Simulation summary

Formula & Symmetry & System & Functional & Remark & Result \\
\hline
monoclinic HfO2 & P2_1/c & complex formed by Li in an interstitial position and Zr replacing Hf, charge +1 & r2SCAN & such values missed their lab check & initial-state O 1s core-level binding-energy shift relative to the perfect crystal, averaged over 2 atoms 3.1 Å from the defect center 0.29 eV; initial-state O 1s core-level binding energy shift relative to the pristine crystal for an atom 3.3 Å from the defect center 0.15 eV; initial-state O 1s core-level binding energy shift relative to the pristine crystal for an atom 3.6 Å from the defect center 0.18 eV; initial-state O 1s core-level binding energy shift relative to the pristine crystal for an atom 3.7 Å from the defect center 0.19 eV; initial-state O 1s core-level binding energy shift relative to the pristine crystal for an atom 3.9 Å from the defect center 0.34 eV; initial-state O 1s core-level binding energy shift relative to the pristine crystal for an atom 4.0 Å from the defect center 0.33 eV \\
m-ZrO2 & - & Ag replacing Zr, charge +1 & r2SCAN & such values missed their lab check; metastable, as the same atoms form a lower defect; the ground state's spin is unsure & initial-state O 1s core-level binding energy shift relative to the pristine crystal for an atom 3.5 Å from the defect center 0.19 eV; initial-state O 1s core-level binding energy shift relative to the pristine crystal for an atom 3.7 Å from the defect center 0.21 eV; initial-state O 1s core-level binding energy shift relative to the pristine crystal for an atom 4.3 Å from the defect center 0.41 eV \\